First-principles data

With ωB97M-V/SMD//B3LYP-D4, we obtain for the first transition state in the aqueous oxidation of the Si-Ge bond of Si(OH)3-GeH3 (a cluster model of SiGe) by H2O2 with HCl (3 further explicit waters, etchant at 1 mol/L, its parts already together, multistep oxidation; at this point: Si-O forms and 2 H transfers) a Wiberg index of the scissile Si–Ge bond to the leaving group of 0.87, a partial charge on the central Si from IAO population analysis of 1.53 e, a leaving-germanium IAO charge of 0.14 e and a Wiberg bond index (WBI) for the incipient Si–O bond of 0.42.
Calculations on the first intermediate in the aqueous cleavage of the Si-Ge bond of SiF3-Ge(SiH3)3 (a cluster model of SiGe) by HF2⁻ (3 further explicit waters, etchant at 1 mol/L, associative path; at this point: adduct) with ωB97M-V/SMD//B3LYP-D4 yield a Wiberg index of the scissile Si–Ge bond to the leaving group of 0.85, a partial charge on the central Si from IAO population analysis of 1.75 e and a leaving-germanium IAO charge of -0.39 e.
Calculations on the first intermediate in the cleavage of the Si–Ge bond of the SiGe cluster model Si(GeH₃)(OH)F-GeH₃ by OH⁻ in water (3 further explicit waters, etchant at 1 mol/L, associative path; at this point: adduct) with ωB97M-V/SMD//B3LYP-D4 yield a Wiberg index of the scissile Si–Ge bond to the leaving group of 0.88, a partial charge on the central Si from IAO population analysis of 1.23 e and a leaving-germanium IAO charge of 0.12 e.
With ωB97M-V/SMD//B3LYP-D4, we obtain for the first intermediate in the cleavage of the Si–Ge bond of the SiGe cluster model Si(GeH₃)(OH)₂-GeH₃ by HF₂⁻ in water (4 further explicit waters, etchant at 1 mol/L, associative path; at this point: adduct) a Wiberg index of the scissile Si–Ge bond to the leaving group of 0.75, a partial charge on the central Si from IAO population analysis of 1.29 e, a leaving-germanium IAO charge of 0.01 e and a Si–F Wiberg index for the newly created bond of 0.41.
Calculations on the second transition state in the aqueous oxidation of the Si-Ge bond of SiH2-Ge on an edge of a ten-atom cage cut from silicon and capped with H, as on a (100) face, with Si elsewhere (a cluster model of SiGe) by H2O2 (3 further explicit waters, etchant at 1 mol/L, multistep oxidation; at this point: Ge-O forms, Si-Ge breaks, O-O breaks and 2 H transfers) with ωB97M-V/SMD//B3LYP-D4 yield a Wiberg index of the scissile Si–Ge bond to the leaving group of 0.64, a partial charge on the central Si from IAO population analysis of 0.62 e and a leaving-germanium IAO charge of -0.21 e.
Calculations on the transition state in the aqueous cleavage of the Si-Ge bond of Si(GeH3)(OH)2-GeH3 (a cluster model of SiGe) by HF (no further explicit waters, etchant at 1 mol/L, direct path with no adduct; at this point: Si-F forms, Si-Ge breaks and H transfer) with ωB97M-V/SMD//B3LYP-D4 yield a Wiberg index of the scissile Si–Ge bond to the leaving group of 0.37, a partial charge on the central Si from IAO population analysis of 1.33 e, a leaving-germanium IAO charge of 0.36 e and a Wiberg bond index (WBI) for the incipient Si–F bond of 0.13.
Calculations on the first transition state in the aqueous cleavage of the Si-Ge bond of Si(GeH3)(OH)2-GeH3 (a cluster model of SiGe) by HF (4 further explicit waters, etchant at 1 mol/L, associative path; at this point: Si-F forms and 3 H transfers) with ωB97M-V/SMD//B3LYP-D4 yield a Wiberg index of the scissile Si–Ge bond to the leaving group of 0.90, a partial charge on the central Si from IAO population analysis of 1.17 e, a leaving-germanium IAO charge of 0.15 e and a Wiberg bond index (WBI) for the incipient Si–F bond of 0.30.
Calculations on the intermediate formed during F⁻-induced Si–Ge scission of the SiGe model cluster SiH₂(GeH₃)-GeH₃ in water (no further explicit waters, etchant at 1 mol/L, associative path; at this point: adduct) with ωB97M-V/SMD//B3LYP-D4 yield a Wiberg index of the scissile Si–Ge bond to the leaving group of 0.69, a partial charge on the central Si from IAO population analysis of 0.69 e, a leaving-germanium IAO charge of -0.06 e and a Si–F Wiberg index for the newly created bond of 0.37.
Calculations on the first intermediate in the aqueous cleavage of the Si-Ge bond of Si(GeH3)(OH)F-GeH3 (a cluster model of SiGe) by HF2⁻ (3 further explicit waters, etchant at 1 mol/L, associative path; at this point: adduct) with ωB97M-V/SMD//B3LYP-D4 yield a Wiberg index of the scissile Si–Ge bond to the leaving group of 0.89, a partial charge on the central Si from IAO population analysis of 1.25 e and a leaving-germanium IAO charge of 0.13 e.